Calculated properties

## HfS$_{3}$SeSn (space group C2/m)
r2SCAN+rVV10 results
alloy formation enthalpy from the P-3m1 parent compounds Sn$_{2}$SeS$_{3}$ and Hf$_{2}$SeS$_{3}$: 48.82 meV/atom

## AlCdCrS$_{4}$ (space group Imma)
DFT-LDA results
conduction-band effective mass: 0.38 m0

## TiN (titanium nitride), (001) facet, d$_{slab}$ = 6.4 Å
PW91 results
D(E) averaged from about 0.2 eV below to about 0.2 eV above E$_{F}$: 0.408 states/eV per atom

## Na$_{2}$Te (sodium telluride) (space group Pnma), Se on the Te site, 1 out of 8
PBE+D3(BJ) results
remark: doubtful: it includes the strain energy of another functional's geometry
energy of substitution: -0.40 eV

## α-zirconium (space group P6$_{3}$/mmc), neutral single vacancy, 36-atom host supercell
DFT (PBE) results
mean radial shift ⟨Δr⟩ of the defect's first neighbours (negative if inward): -0.018 Å
largest host-atom relaxation distance: 0.040 Å

## IrWO5 (space group Amm2), neutral Li interstitial, 28-atom cell, from the pure elements
DFT (PBEsol) results
E$_{form}$: -2.06 eV

## Zn3In2S6 (space group P3m1), Li substituting for Zn (site 3 of 3), 1 in 9
r2SCAN+D3(BJ) results
lattice parameter along the a axis: 3.835 Å
c: 18.39 Å
mean dopant-site bond length (CN = 4): 2.373 Å
volume change per atom: 0.297 %

## Cl$_{4}$LaRb (11-20) surface (space group R-3m), d$_{slab}$ = 7.6 Å
DFT (PBE) results
EA: 3.17 eV